Calculated properties

[r2SCANh] IrNb₇O₄₀ReTa₇ (P1): calculated band gap = 2.09 eV
[RPBE] (101̄1)-oriented Fe₈Ga surface (R3̄): adsorption energy of N by RPBE = -0.87 eV